DFT results

With r2SCAN, we obtain for orthorhombic TiLaN₂ (Pmmn, orthorhombic) a bulk modulus K of 170 GPa. With r²SCAN with HSE06 band edges, we obtain for the NiSi₂/GaAs(110) metal-semiconductor junction (remark: this method failed a lab check: a barrier's change between two contacts on one III–V crystal; this method failed a lab check: a barrier's change between two nitrides or other such compounds on Si or Ge) a φBn of 0.569 eV and a φBp of 0.656 eV. With r2SCAN, we obtain for VSi2 on InAs(001) an interfacial energy per unit area (γ_int) of 1.58 J/m². Calculations on ZrSSe on MoTe2 with r²SCAN+rVV10 with HSE06 band edges (remark: unreliable, as it has next to no gap; this method failed a lab check: barrier for holes) yield a valence band discontinuity ΔEv (positive if higher in MoTe₂) of 1.10 eV. With r²SCAN+rVV10 with HSE06 band edges, we obtain for trigonal SrMg₂N₂(0001) contacted by hexagonal NbAu₂(101̄0) (remark: this method failed a lab check: a barrier's change between two metals on one substrate) a φBn of 0.580 eV and a φBp of 2.37 eV. Calculations on hexagonal C(0001) on high-temperature BaSiO₃(001) with r²SCAN+rVV10 yield a smallest cross-interface atomic separation of 2.95 angstrom and a dipole potential step across the interface of -0.0908 eV. With r²SCAN+rVV10 with HSE06 band edges, we obtain for the cubic Xe(111)/trigonal SrMg₂As₂(0001) interface, coincidence cell 3 a valence band discontinuity ΔEv (positive if higher in Xe) of -4.16 eV and a conduction band discontinuity ΔEc (positive if higher in Xe) of 0.955 eV. Calculations on the 2D heterostructure ZnPS₃/GeS with HSE06 with r²SCAN's spin-orbit shift yield a calculated energy gap of GeS of 2.38 eV and a calculated energy gap of ZnPS₃ of 3.43 eV.